cubic double perovskite Cs2KInCl6, (110) slab, slab thickness = 7.7 Å
functional: HSEsol+SOC
CBM depth below vacuum: 2.5 eV

ordered Cd0.125Zn0.875S0.75Se0.25 in P1, neutral Zn vacancy (VZn) (site 5 of 7), 32 atoms per supercell
functional: r²SCAN+D3(BJ)-ATM
total magnetic moment per cell: 1.944 μ_B
maximum site-projected spin moment: 0.328 μ_B

TiIr3 in P63/mmc, (0001) slab, slab thickness = 8.8 Å
functional: r2SCAN
mean nearest-neighbor separation: 2.629 Å
film thickness measured between the outermost atomic centers: 6.501 Å
closest atom–atom distance: 2.603 Å

Sc4RuCu in P4/mmm
functional: SevenNet-0 (machine-learned potential)
atomic volume: 20 Å³ per atom

W2SeTe3 in Pmc21, sheet, 1 layer
functional: r²SCAN+rVV10
remark: doubtful
CBM depth below vacuum: 3.5 eV

AgIn2Te3I in Cm, (010) slab, slab thickness = 11.1 Å
functional: HSE06
remark: doubtful: it includes the strain energy of another functional's geometry
surface formation energy: 0.3 J/m^2

Te2SeO7 in Pmn21, ultrathin sheet, number of layers: 1
functional: r²SCAN+D3(BJ)
CBM depth below vacuum: 4.8 eV

Ti3AuH3 in Pm-3n, substitutional Ga on the Au site (GaAu), 1 out of 4
functional: r2SCAN
ΔE_sub: 0.2 eV

zircon LuVO4, (100) slab, slab thickness = 7.0 Å
functional: HISS+SOC
calculated direct band gap: 5.679 eV
experiment: bulk LuVO4 (I41/amd): band gap = 3.8 eV (single crystal)

KBiS2 in P-3m1, (10-10) slab, slab thickness = 10.5 Å
functional: PBEsol+D3(BJ)
remark: doubtful: it includes the strain energy of another functional's geometry
surface formation energy: 0.6 J/m^2

Ag3AsSe4 in P-43m, Si substituting for As, 1 in 4
functional: MS-PBEl
near-Fermi-level density of states (DOS, window half-width ≈ 0.4 eV): 0.425 states/eV per atom

Mn2CoO6, ultrathin sheet
functional: PBEsol
remark: not the ground state; doubtful: the cells may be in different spin or electronic states, so their differences needn't come from the stated change
work function φ: 7.6 eV

Ru2CoAl2 in I4/mmm, (001) surface, 14.0 Å film
functional: HISS
remark: doubtful: it includes the strain energy of another functional's geometry
surface formation energy: 1.3 J/m^2

Hf2S3Se in P3m1
functional: r²SCAN+D3(BJ)
calculated maximum gap around the Fermi energy: 0.962 eV
calculated E_gap (HOMO-LUMO): 0.962 eV

RaAg2SnS4 in I222, (010) surface, 10.8 Å film
functional: SCAN+rVV10
remark: doubtful: it includes the strain energy of another functional's geometry
surface formation energy: 0.4 J/m^2

Ti2Ni2Zn3 in R-3m
functional: r²SCAN+rVV10
near-Fermi-level density of states (DOS, window half-width ≈ 0.4 eV): 0.455 states/eV per atom